Mo(110) surface with a 1/2 ML (2×1) oxygen overlayer in threefold sites, Ga atom (in C2H6Ga; bonded to 2 C, and to 2 O of the surface) of reacted GaMe3 (split into C2H6Ga (on O) and CH3 (on Mo)), at a coverage of 0.89/nm² / RPBE ΔSCF on r2SCAN+rVV10 geometries (remark: its lab check passed, but had no case like this; its calibration, in a metal, may not carry over; other products may be lower) / core-level Ga 2p3/2 binding energy (from the Fermi level, calibrated to one measured line) 1117.37 eV
single niobium atom substituted into the tungsten lattice 4.4 Å beneath the (110) face / RPBE on rescaled rev-vdW-DF2 geometries (remark: the same calculation in rev-vdW-DF2 missed its lab check on pure metals) / substitution energy (Nb taken from solid Nb, W returned to solid W) -0.38 eV
the aqueous cleavage of the Si-N bond of Si(OH)F2-NHSiH3 (a cluster model of silicon nitride) by H3PO4, 3 further explicit waters, etchant at 1 mol/L, associative path / ωB97M-V/C-PCM//B3LYP-D4 (remark: this method missed its lab check; ωB97M-V's Si-N barriers are far below those from measured etch rates) / Gibbs energy barrier at 25 °C (largest rise from the reactants or any minimum reached first) 33.6 kJ/mol / log10 of the Eyring rate per bond in s⁻¹ (25 °C, 1 mol/L of etchant) 6.9
AlH(acetylacetonate) adsorbed on Al/Co-terminated CoAl(110), acac: acetylacetonate / rev-vdW-DF2 (remark: this method missed its lab check) / formation energy (against Al(s), CH4(g), H2O(g) and H2(g)) 1.39 eV
pristine ruthenium (0001) substrate, C atom (in CO; bonded to O, and to 3 Ru of the surface) of the adsorbed product of the step Ru(dmbd)(CO)3 → Ru(dmbd)(CO)2* + CO* (dmbd = 2,3-dimethylbutadiene), at a coverage of 0.99/nm² / RPBE ΔSCF on r2SCAN+rVV10 geometries (remark: not checked against measurements; the product may have lower forms) / core-level C 1s binding-energy shift (relative to C bonded to O and Ru in gaseous Ru(dmbd)(CO)3, after adding the adsorbate-free surface's work function) -2.87 eV
ferroelectric LiNbO3 in #161, substitutional N on the O site (N_O) / DD-RSH-CAM (remark: a further charge may be stable; this method missed its lab check) / highest stable charge 5 e / lowest stable charge -1 e
bare Rh(111), C atom (in C5O5W; bonded to O and W; one of 2 alike) of the adsorbed product of the step W(CO)5* → W(CO)4* + CO* (earlier: W(CO)6 dissociates at its bond to CO), coverage 1.01 per nm² / r2SCAN on r2SCAN+rVV10 geometries (remark: the product may have lower forms) / Bader charge of C (ground state) 0.85 e / Bader charge of C (with the core hole, counting its charge) 0.19 e / adsorbate's gain of Bader electrons with the core hole (which overstates the charge transfer) 0.94 / range of the initial-state C 1s shifts over the like atoms (highest less lowest) 0.08 eV
amorphous InGaZnO4 (cooled at 270 K/ps), O atom (bonded to 2 In and 2 Zn; 2.82 Å from the defect) at an O vacancy (charge +2; the missing O was bonded to 2 In and 1 Zn; nearest metals Zn at 2.0 Å, In at 2.0 Å, In at 2.6 Å, Ga at 3.1 Å and Ga at 3.2 Å) / LAK on r2SCAN geometries (remark: such values missed their lab check; a learned potential made the glass) / quadrupole coupling C_Q of ¹⁷O 3.28 MHz
amorphous In-Ga-Zn oxide (In:Ga:Zn = 1:1:4), In atom (bonded to 6 O; 3.07 Å from the defect) at interstitial H (charge +1; as a hydroxyl; nearest metals Zn at 2.4 Å, Zn at 2.4 Å, Zn at 2.5 Å, Zn at 2.7 Å and Zn at 2.8 Å) / DFT-r2SCAN (remark: such values missed their lab check, which had only other elements; a learned potential made the glass) / quadrupole coupling C_Q of ¹¹⁵In 280 MHz / field-gradient asymmetry η 0.64
isolated slab with 8 metal-atom layers built from bulk ferroelectric Pca21 ZrO2 in the (011) orientation, c-axis polarization, 3 NH3 added to each side of the slab, in-plane cell area 38 Å² / PBEsol on r2SCAN+rVV10 geometries (remark: not checked against measurements) / energy of the crystal that it was cut from relative to the bulk monoclinic (P21/c) phase 52.3 meV per cation
amorphous HfO2 on amorphous In3GaZn2O8, Ga atom (bonded to 4 O at 1.81 to 1.87 Å; 1.0 Å into the amorphous In3GaZn2O8 from the interface) in a stack / PBEsol ΔSCF on HSE06 geometries (remark: atoms' shifts narrowly missed their lab check; one small model of the interface) / core-level Ga 2p binding-energy shift (relative to the mean line inside the amorphous In3GaZn2O8) 0.00 eV / initial-state part of the Ga 2p shift (relative to the mean line inside the amorphous In3GaZn2O8) 0.02 eV / final-state (screening) part of the Ga 2p shift (relative to the mean line inside the amorphous In3GaZn2O8) -0.02 eV
polar orthorhombic (Pca21) ZrO2 with Sb on 6.25% of the cation sites and compensating vacancies on 1.56% of the O sites, stress-free, one quasi-random Zr30Sb2O63 cell, uniform polarization reversal with oxygen crossing the cation planes, through Pbcm / DFT-PBEsol (remark: not checked against measurements) / switching barrier 132.2 meV per formula unit / energy of the reversed state relative to the start, with the dopants left in place -0.1 meV per formula unit / spontaneous polarization (half the charge switched along c) 68.0 μC/cm²
F on O's site in amorphous In-Ga-Zn oxide (In:Ga:Zn = 3:2:1), at an O site originally bonded to Ga at 1.85 Å, Ga at 1.97 Å, In at 2.25 Å, In at 2.63 Å / DD-PBE0 (remark: a learned potential made the glass; not checked against measurements; one site in one model) / transition level below conduction band (+1/-1) -0.27 eV
an isolated pair of neutral Cs and Ta atoms, lowest electronic state found, relative to the separate atoms / scalar-relativistic Hartree-Fock (remark: not checked against measurements) / interaction energy (0.4 Å apart) 8536.1 eV / interaction energy (0.45 Å apart) 5902.6 eV / interaction energy (0.5 Å apart) 4221.2 eV / interaction energy (0.6 Å apart) 2322.6 eV / interaction energy (0.7 Å apart) 1339.4 eV / interaction energy (0.8 Å apart) 801.8 eV
HfO2 in Pca21, N on O's site next to interstitial H, charge 0, at a 3-fold site of O, C1 symmetry, local vibrational mode: the 2nd highest of 3, a bend or wag of H across its bond to N / PBEsol at r2SCAN's lattice / harmonic wavenumber 897 cm-1
grain-boundary Co in bcc Nb, S3 (111)[1-10] symmetric tilt boundary, 0.76 nm² per solute atom / DFT-r2SCAN (remark: not checked against measurements; a lower structure of the clean boundary exists; the host has moments that may be an artifact) / free-surface segregation energy from a substitutional site in bulk Nb (negative if bound) (solute left where the cleavage finds it) -0.43 eV
TiAl in #123, unsupported Ø 0.45 nm nanowire with [100] axial orientation, made, indices of the four-atom cell, 4 atoms per repeat, as Al2Ti2 / PBEsol on rescaled r2SCAN geometries (remark: not checked against measurements) / excess energy over the bulk crystal (0 K) 1.984 eV/atom / excess energy per nominal surface area (0 K) 2.27 J/m²
amorphous-phase Ta2O5, reaction Ta-O + H2 → Ta-H + H-O of one molecule with one Ta-O bond, at the transition state for one representative 2.05 Å Ta–O bond, attacked Ta coordinated by 6 O, leaving O by 3 Ta at 108° and 124° to that bond / r2SCAN+rVV10 (remark: a learned potential made the glass; reducing the cations instead may be far more favourable; the attacked bond doesn't fully break; a higher saddle may lie on the way) / Bader charge of the attacked Ta 2.85 e / Bader charge of the leaving O -1.25 e / Bader charge of the molecule's attacking H -0.41 e / Bader charge of the transferred H 0.47 e
4H-SiC in #186, substitutional Br on the C site (Br_C), 4H phase, 1×10²⁰ cm⁻³ defects on C h sites, charge state +3, without free-carrier scattering, orientationally averaged / r2SCAN + T-matrix and Boltzmann transport (remark: this method missed its lab check on dopants that give free carriers) / lattice thermal conductivity at 300 K (with only the defect's mass change) 191 W/(m K)
Si-terminated TiSi(210) (lattice constants b < c < a) with adsorbed C2H2 / r2SCAN+rVV10//rev-vdW-DF2 (remark: the same calculation in rev-vdW-DF2 missed its lab check) / adsorption energy (negative if bound) -2.73 eV / formation energy (against CH4(g) and H2(g)) 2.18 eV
amorphous In-Ga-Zn oxide (In:Ga:Zn = 3:1:2), O atom (bonded to 2 In and 1 Ga; 2.81 Å from the defect) at an O vacancy (charge +2; the missing O was bonded to 1 In, 1 Ga and 2 Zn; nearest metals Zn at 2.6 Å, Zn at 2.9 Å, Ga at 3.1 Å, In at 3.1 Å and In at 3.4 Å) / LAK on r2SCAN geometries (remark: such values missed their lab check; a learned potential made the glass; includes a lasting rearrangement of the glass) / quadrupole coupling C_Q of ¹⁷O 3.73 MHz
an O vacancy holding two H in amorphous In-Zn oxide (In:Zn = 5:1), 7 sampled sites that can trap electrons, Fermi level at the conduction band minimum / HISS (remark: a learned potential made the glass; not checked against measurements) / share of sites whose stable charge is +2 100 %
single Li adatom on a free-standing pristine 1H-NbS2 monolayer / RPBE on rev-vdW-DF2 geometries (remark: not checked against measurements) / barrier to pass through the sheet from where it lands 4.26 eV
cubic InP in #216, defect pair of a vacancy on the In sublattice and substitutional Sn on the In site (V_In–Sn_In), most stable configuration on the diffusion path / DFT-r2SCAN (remark: this method missed its lab check) / relaxation volume (charge -2, Fermi level at the valence band top) -21.8 Å³ / relaxation volume (charge -2, Fermi level at the conduction band bottom) -49.2 Å³
La3Pt4 in #148, r2SCAN-relaxed structure / LAK / mean Fermi velocity 3.70 ×10⁵ m/s
Ga-Zn-O in the amorphous phase (Ga:Zn at. ratio 5:1), Ga atom (neighbours O at 1.82, 1.83 and 1.84 Å; nearest metal Ga at 2.80 Å; 1.68 Å from the defect) at an O vacancy holding one H (charge 0; as H on metal; the missing O was bonded to 2 Ga and 1 Zn; nearest metals Ga at 1.7 Å, Ga at 1.8 Å, Zn at 2.4 Å, Ga at 2.9 Å and Ga at 3.1 Å) / HSE06 on r2SCAN geometries (remark: not checked against measurements; a learned potential made the glass; this method's Ga and In couplings were 30 to 70% too small in two measured radicals; the isotropic part lacks core polarization; this form is never the stable one in HSE06) / isotropic ⁶⁹Ga hyperfine coupling 531 MHz / principal ⁶⁹Ga hyperfine value (smallest in size) 475 MHz / principal ⁶⁹Ga hyperfine value (middle in size) 480 MHz / principal ⁶⁹Ga hyperfine value (largest in size) 637 MHz
amorphous In-Zn oxide (In:Zn = 1:3), O atom (bonded to 1 In and 3 Zn; 3.69 Å from the defect) at interstitial H (charge +1; as a hydroxyl; nearest metals Zn at 2.4 Å, Zn at 2.4 Å, Zn at 2.4 Å, In at 2.5 Å and In at 2.7 Å) / DFT-r2SCAN (remark: such values missed their lab check; a learned potential made the glass) / quadrupole coupling C_Q of ¹⁷O 3.49 MHz / field-gradient asymmetry η 0.34
bare Cu(100), ordered monolayer of the phosphonic acid C8H19O3P (R-PO(OH)2 → RPO3H* + ½ H2, R = octyl), 5.26 molecules per nm², 2 per cell / BEEF-vdW on rev-vdW-DF2 geometries (remark: not checked against measurements; a proton has passed between the heads, so the equation gives their average form) / reaction energy per molecule (from the uncoated surface and the gas, negative if favourable) -1.65 eV
rock salt-type AlN:Ca,Hf (4.17% Ca, 4.17% Hf, relative to all cations), no applied stress, one SQS realization with cell contents Al44Ca2Hf2N48 / DFT (LDA) (remark: the same calculation in r2SCAN+rVV10 missed its lab check) / energy relative to the wurtzite phase 186.9 meV per formula unit
O atom loss from gas-phase TaO(NH2)3⁻ to give Ta(NH2)3⁻ / ωB97M-V//ωB97X-D3(BJ) (remark: not checked against measurements; the ion is at best metastable; a dipole-bound anion wouldn't show in this basis) / dissociation energy at 0 K 8.08 eV
gas-phase dissociative ionization e⁻ + In(Me-amd) → In⁺ + Me-amd + 2 e⁻, Me-amd: N,N'-dimethylacetamidinato / CCSD(T)//ωB97X-D3(BJ) (remark: not checked against measurements) / thermochemical threshold energy at 0 K 9.06 eV
Ga-Zn-O in the amorphous phase (Ga:Zn at. ratio 1:2), O atom (neighbours Ga at 1.86 Å (which has 3 O), Zn at 2.01 Å (4 O), Zn at 2.02 Å (4 O), Zn at 2.05 Å (4 O); 3.18 Å from the defect) at an O vacancy (charge +1; the missing O was bonded to 3 Ga; nearest metals Ga at 1.6 Å, Ga at 1.9 Å, Ga at 2.4 Å, Zn at 3.5 Å and Zn at 3.7 Å) / HSE06 on r2SCAN geometries (remark: not checked against measurements; a learned potential made the glass; this form is never the stable one in HSE06) / isotropic ¹⁷O hyperfine coupling -46.5 MHz / principal ¹⁷O hyperfine value (smallest in size) -30.5 MHz / principal ¹⁷O hyperfine value (middle in size) -30.5 MHz / principal ¹⁷O hyperfine value (largest in size) -78.4 MHz